Formula & Space group & System & Functional & Remark & Result & observed \\
\hline
monoclinic molybdenum sulfoselenide (MoSeS) & C2/m, #12 & biaxially strained by -1% in the (100) plane & LDA & - & hole effective mass mh* harmonically averaged over directions 0.864 m0; total energy per atom referenced to zero strain 3.093 meV/atom; average of the two in-plane principal stresses (tension taken as positive) -2.735 GPa & - \\
GdFe4Al8 & I4/mmm & - & GGA-PBEsol & - & net magnetic moment μ 0.94 μB per atom & - \\
orthorhombic Na1 O8 Ta3 & Pmmn, #59 & -2.4% uniaxial strain parallel to [010] & SevenNet-0+D3(BJ) (machine-learned potential) & - & total energy per atom referenced to zero strain 3.006 meV/atom; uniaxial tensile stress (negative in compression) -2.805 GPa & - \\
2H-SiC & P63mc & - & GFN1-xTB (tight binding) & - & computed minimum direct energy gap 4.221 eV & SiC (cubic, F-43m): smallest direct gap 6.0 eV (300 K) \\
trigonal Mo1 Se3 Te1 W1 & P3m1, #156 & -2.25% uniaxial strain parallel to [11̄00] & PBE+D3(BJ) & without LO-TO splitting & highest optical phonon frequency at Γ 346 cm^-1 & - \\
monoclinic Ge2 Mg1 N4 Pb1 & Cm, #8 & P = 8 GPa & revTPSS & - & me* 0.55 m0 & - \\
trigonal C3 Ge1 Pb3 Sn1 & P3m1, #156 & - & PET-OMat-S (machine-learned potential) & doubtful: it includes the strain energy of another functional's geometry & formation energy 1.13 eV per atom & - \\
MoReS4 & P-6m2 & - & rev-vdW-DF2 & - & formation energy -0.71 eV per atom & - \\